a-Si3N4 surface bearing 4.3 NH2 groups and 4.3 NH groups per nm², reaction [C11H19O2]* + HfCp(NMe2)3 → NMe2* + [C11H19O2]Hf(C5H5)(NMe2)2 (HfCp(NMe2)3 = (cyclopentadienyl)tris(dimethylamido)hafnium) at a full inhibitor layer of 2,2,6,6-tetramethyl-3,5-heptanedione (enol) (bound by Hthd + NH2* → C11H19O2* + NH3; 1.7 per nm²), less one molecule per cell,, 1.16 nm² supercell, gas pressure 10 Pa
functional: transition-state theory on HSE06-D3(BJ)//r2SCAN+rVV10
remark: not checked against measurements; from a constrained structure, not a true saddle; its edge-sharing tetrahedra may be unusually reactive; one patch of a glass that a learned potential made; the reference layer relaxed to a lower form; the slab has a lower form; with estimated vibrations
log10 of the rate constant of the reaction from the adsorbed state in s⁻¹ (250 °C): -43.1

amorphous SiO2 with 4.1 OH per nm², reaction O-[C3H9Si]* + HfCp2Me2 → O-Hf(C5H5)2Me* + [C3H9Si]Me (HfCp2Me2 = bis(cyclopentadienyl)dimethylhafnium) at a full inhibitor layer of (dimethylamino)trimethylsilane (bound by SiMe3(NMe2) + H* → SiC3H9* + C2H7N; 2.8 per nm²), less one molecule per cell,, 1.45 nm² cell, gas at 10 Pa
functional: transition-state theory on ωB97M-V//r2SCAN+rVV10
remark: not checked against measurements; an unconfirmed saddle; one patch of a glass that a learned potential made; the slab has a lower form; with estimated vibrations
log10 of the rate constant of the reaction from the adsorbed state in s⁻¹ (250 °C): -9.1

amorphous HfO2 with 6.7 OH per 100 Å² of surface, reaction [C5H9O2]* + HfCp(NMe2)3 → NMe2* + [C5H9O2]Hf(C5H5)(NMe2)2* (HfCp(NMe2)3 = (cyclopentadienyl)tris(dimethylamido)hafnium) at a full inhibitor layer of pivalic acid (bound by tBuCOOH + OH* → C5H9O2* + H2O; 3.3 per nm²), 1.19 nm² supercell, gas pressure 10 Pa
functional: transition-state theory on rev-vdW-DF2//r2SCAN+rVV10
remark: not checked against measurements; from a constrained structure, not a true saddle; one patch of a glass that a learned potential made; with estimated vibrations
log10 of the rate constant of the reaction from the adsorbed state in s⁻¹ (250 °C): -21.6

amorphous Al2O3 with 7.2 OH per 100 Å² of surface, reaction C4H12NSi* + H2O → C4H13NOSi + H* at a full inhibitor layer of bis(dimethylamino)dimethylsilane (bound by SiMe2(NMe2)2 + H* → SiC4H12N* + C2H7N; 1.8 per nm²), 1.11 nm² supercell, gas pressure 10 Pa
functional: transition-state theory on rev-vdW-DF2//r2SCAN+rVV10
remark: r2SCAN+rVV10 missed its lab check on layers' densities and losses; a higher saddle may lie on the way; one patch of a glass that a learned potential made; the slab has a lower form; with estimated vibrations
log10 of the rate constant of the reaction from the adsorbed state in s⁻¹ (250 °C): -3.7

bare Ru(0001), reaction Hf(OtBu)4 → Hf(OtBu)3* + OtBu* (Hf(OtBu)4 = tetrakis(tert-butoxo)hafnium) at a full inhibitor layer of aniline (bound by aniline → C6H6N* + ½ H2; 1.9 per nm²), 1.57 nm² cell, gas at 10 Pa
functional: transition-state theory on rev-vdW-DF2//r2SCAN+rVV10
remark: not checked against measurements; with estimated vibrations
log10 of the rate constant of the reaction from the adsorbed state in s⁻¹ (250 °C): 5.2